formula & space group & system & method & remark & surface energy [J/m²] \\
\hline
BaVNiAs2 & I-4m2 & (100) surface, 5.9 Å film & MACE-MPA-0 (machine-learned potential) & - & 1.0 \\
(110) RhPdZnAl surface & P4mm & 6.4 Å thin film & r²SCAN & - & 1.7 \\
(010) ZnP$_{2}$ surface & Pna2$_{1}$ & 10.2 Å thin film & HISS & doubtful: it includes the strain energy of another functional's geometry & 1.4 \\
(100) Fe$_{3}$Pt$_{4}$Ni$_{2}$ surface & C2/m & 15.7 Å thin film & MACE-MPA-0 (machine-learned potential) & - & 2.1 \\
(001) Ta$_{2}$WMo$_{8}$ surface & C2/m & 13.6 Å thin film & PBEsol & - & 3.6 \\
(11$\bar{2}$0) BaBePH surface & P3m1 & 13.9 Å thin film & PBEsol & - & 0.6 \\
(110) Ta$_{5}$Ru surface & C2/m & 9.2 Å thin film & PBEsol & - & 3.1 \\
(010) TaRh$_{2}$ surface & Cmmm & 11.9 Å thin film & PBEsol & - & 3.0 \\
(311) CrIr$_{3}$ surface & Pm$\bar{3}$m & 5.7 Å thin film & PET-OMat-S (machine-learned potential) & - & 3.0 \\
(101) Rh$_{5}$Zn$_{4}$Si surface & P4/mmm & 11.6 Å thin film & N12 & doubtful: it includes the strain energy of another functional's geometry & 2.2 \\
(10$\bar{1}$0) PtAu surface & P6$_{3}$/mmc & 7.3 Å thin film & HSE06 & doubtful: it includes the strain energy of another functional's geometry & 1.2 \\
(001) SrPdP surface & P2$_{1}$3 & 12.7 Å thin film & BLYP & doubtful: it includes the strain energy of another functional's geometry & 0.7 \\